Calculated properties

When the neutral Pb self-interstitial (Pb_i) in rhombohedral Pd3Pb2Se2 (space group R-3m, #166) (28-atom simulation cell, with respect to the elemental phases) is calculated with MS-B86bl (remark: doubtful: it includes the strain energy of another functional's geometry), the formation energy E_f is 2.0 eV.
We ran HSE06 on the hexagonal HfCo6Si6 (10-11) surface (space group P6/mmm, #191) (thickness t = 7.3 Å) and found that its calculated band gap is 0.0 eV.
We ran rMS-RPBEl on Ga on the Si site (Ga_Si) in tetragonal HfRu2Si2 (space group I4/mmm, #139) (1-in-10 replacement) (remark: doubtful: it includes the strain energy of another functional's geometry) and found that its substitution energy is 1.3 eV.
When Hf2Zr2VN5 (space group C2/m) is calculated with r2SCAN, the shortest interatomic contact is 2.145 Å.
When Cl on the Se site (Cl_Se) (next to 4 Cd) in tetragonal Cd2HgSe3 (space group I-4m2, #119) (1-in-15 replacement) is calculated with SevenNet-l3i5 (machine-learned potential), the substitution energy is -0.5 eV.
We ran BLYP on Rh on the Ru site (Rh_Ru) in cubic RuO2 (space group Pa-3, #205) (1-in-8 replacement) and found that its N(E) within ~0.4 eV of E_F is 0.505 states/eV per atom.
We ran HSE06 on trigonal IrCo4Pt (space group P-3m1, #164) and found that its N(E) within ~0.2 eV of E_F is 0.446 states/eV per atom, its electron spin polarization in an energy window around E_F is -48.53 % and its largest atomic spin magnetic moment is 2.129 μB.
We ran HSE06 on rhombohedral ordered Zn0.25Cd0.75S0.25Te0.75 (space group R3m, #160) and found that its enthalpy of mixing ΔH_mix from the P-43m end members Cd4STe3 and Zn4STe3 is 6.784 meV per atom.
We ran PBEsol on the trigonal Hf2Zr3N4 (10-10) surface (space group P-3m1, #164) (thickness t = 11.1 Å) and found that its work function is 3.7 eV.
We ran SOGGA on a (100) film of BaZn2Sb2 (about 13 Å thick (on the ordered crystal's own axes), with Cd for the outermost Zn) and found that its work function is 3.8 eV.
When Ta on the Hf site (Ta_Hf) in trigonal ordered Hf0.5Zr1.5C (space group P-3m1, #164) (dopant: Ta, 16.7%) is calculated with PBEsol, the N(E) within ~0.4 eV of E_F is 0.802 states/eV per atom.
When Pd substituting for Cu (site 2 of 2) in PtCu3 (space group I4/mmm) (1 in 24) is calculated with r2SCAN, the N(E) within ~0.4 eV of E_F is 0.388 states/eV per atom.
When neutral Se on the Te site (Se_Te) (site 4 of 4) in trigonal ordered InTe0.5Se0.375S0.125 (space group P3m1, #156) (48-atom simulation cell, with respect to the elemental phases) is calculated with PET-OMAD-S+D3(BJ) (machine-learned potential), the formation energy E_f is -0.5 eV.
We ran HSE06 on a (110) film of Sn3AsTe2 (thickness ≈ 12 Å, indices referred to the ordered cell, Ti substituted for the outermost Sn) and found that its work function is 4.3 eV.
When SrLaIr (space group P21/m) is calculated with v2-sregTM, the N(E) within ~0.4 eV of E_F is 0.572 states/eV per atom.
When orthorhombic ordered SnS0.5Te0.5 (space group Pmc21, #26) is calculated with PET-OMAD-S (machine-learned potential), the heat of formation is -0.3 eV per atom.
When the (110) surface of BaYIn2 (space group P4/mmm) (5.5 Å film) is calculated with r²SCAN+SOC, the surface energy σ is 0.7 J/m².
We ran optB88-vdW on a sheet of Pb2CdO2Cl2 (space group C2/m) (1 layer) and found that its calculated E_g^dir is 3.235 eV.
We ran PBEsol on monoclinic Sc2Zr3Ni2 (space group C2/m, #12) and found that its heat of formation is -0.3 eV per atom.
When the (110) surface of Mg4La5Al (space group P4/mmm) (8.2 Å film) is calculated with BEEF-vdW, the work function is 3.4 eV.
When the orthorhombic Sc5BiSe4 (010) surface (space group Immm, #71) (thickness t = 8.3 Å) is calculated with HSE06, the N(E) within ~0.2 eV of E_F is 0.425 states/eV per atom.
We ran LDA on tetragonal AgCu3 (space group P4/mmm, #123) and found that its N(E) within ~0.4 eV of E_F is 0.281 states/eV per atom.
When Ti on the Bi site (Ti_Bi) in rhombohedral Na2TaBiO6 (space group R3, #146) (1-in-4 replacement) is calculated with HSE06, the calculated largest gap near E_F is 2.110 eV and the calculated HOMO-LUMO gap is 0.000 eV.
When a neutral Ga vacancy (V_Ga) in trigonal MnRh3Ga2 (space group P-3m1, #164) (36-atom simulation cell, with respect to the elemental phases) is calculated with BEEF-vdW (remark: doubtful: it includes the strain energy of another functional's geometry), the formation energy E_f is 2.6 eV.
We ran r2SCAN on the monoclinic VPt4Pd2 (001) surface (space group C2/m, #12) (thickness t = 12.2 Å) and found that its surface energy σ is 2.0 J/m².
We ran PET-MAD-S 1.6 (machine-learned potential) on Cd2ZnS2Te (space group Imm2) and found that its bulk modulus K is 54 GPa.
We ran PBEsol on tetragonal FeRu3Ga4 (space group P4/mmm, #123) and found that its N(E) within ~0.4 eV of E_F is 0.882 states/eV per atom, its electron spin polarization in an energy window around E_F is -23.06 % and its largest atomic spin magnetic moment is 1.307 μB.
When Hf on the Nb site (Hf_Nb) in cubic NbCo4Ni (space group F-43m, #216) (1-in-4 replacement) is calculated with SevenNet-l3i5 (machine-learned potential), the substitution energy is -0.6 eV.
We ran PET-MAD-S 1.6 (machine-learned potential) on monoclinic Y2PdAu3Zn10 (space group Cm, #8) and found that its volume per atom is 17 A^3/atom.
When Li substituting for Zn (site 1 of 3) in MgZnSSe (space group Cm) (1 in 9) is calculated with r2SCAN, the calculated largest gap near E_F is 2.712 eV and the calculated HOMO-LUMO gap is 0.000 eV.
When monoclinic Ta3WN4 (space group C2, #5) is calculated with r²SCAN+SOC, the volume per atom is 11 A^3/atom.
When a neutral O vacancy (next to 1 Mn and 2 Pt) in a sheet of MnPt3O8 (36-atom cell, from the pure elements) is calculated with HSE06 (remark: not the ground state; doubtful: it includes the strain energy of another functional's geometry), the formation energy E_f is 2.4 eV.